DFT results

| Crystal | Space group | Method | Nearest neighbours (Rh–Ga) [Å] | Nearest neighbours (Sc–Rh) [Å] |
|---|---|---|---|---|
| ScRh2Ga | Fm-3m | DFT-r2SCAN | 2.68 | 2.68 |